Calculations on Ge$_2$Sb$_2$O$_5$ in No. 164 with LAK yield a N(E) within ~0.2 eV of E$_F$ of 0.073 states/eV per atom.
With DFT-PBEsol, we obtain for SnPb$_4$SeTe$_4$ in No. 160 (remark: doubtful) a directionally averaged hole effective mass (harmonic mean) of 0.095 mₑ.
Calculations on lead zirconium oxide in No. 99 (ε$_{biax}$ = +1.2% in the (100) plane) with DFT-PBEsol yield a conduction-band effective mass of 0.33 mₑ.
With DFT-PBE, we obtain for KPb2 in Fd-3m a polycrystalline longitudinal elastic wave velocity v$_l$ of 2.152 km s⁻¹, a transverse sound velocity v$_t$ of the polycrystalline aggregate of 0.991 km s⁻¹ and a Debye temperature from elastic constants of 99.71 K.